Calculated properties

amorphous InGaZnO4, In atom (bonded to 6 O; 3.18 Å from the defect) at interstitial H (charge -1; as a hydroxyl; nearest metals Ga at 2.6 Å, Zn at 2.6 Å, Zn at 2.8 Å, In at 2.9 Å and In at 3.1 Å) by DFT-r2SCAN (remark: not checked against measurements; a learned potential made the glass; metals trap two of the electrons, and in HSE06 such forms are almost never as stable as charge +1; without the cell's charged background, about 0.2 eV higher per unit of positive charge; with the core hole its sign may differ) → initial-state In 1s binding-energy shift (relative to its element's mean in the defect-free film) -0.08 eV, initial-state In 1s binding-energy shift (relative to the same atom without the defect) 0.00 eV